Simulation summary

When interstitial O near the a-HfO$_{2}$/a-InGaZn$_{4}$O$_{7}$ interface (1.9 Å into the amorphous HfO2 from interface 1, bonded to 2 Hf + 1 O at charge +2, bonded to 4 Hf at charge -2) is calculated with TASK (remark: one site in one model; a metastable level in HSE06; the glass itself may hold the carrier; the same calculation in HSE06 missed its lab check), the thermodynamic transition level ε(-1/-2) relative to the valence band maximum of amorphous InGaZn$_{4}$O$_{7}$ is 0.46 eV. When nitrogen on the oxygen site with added hydrogen near the interface of a-Al$_{2}$O$_{3}$ on a-InGaZn$_{4}$O$_{7}$ (6.4 Å into the amorphous InGaZn4O7 from interface 1) is calculated with hybrid DFT (HSE06) (remark: one site in one model; includes a wider rearrangement of the stack; its depth differs with its charge; this method missed its lab check), the thermodynamic transition level ε(+3/0) relative to the valence band maximum of amorphous InGaZn$_{4}$O$_{7}$ is 1.32 eV.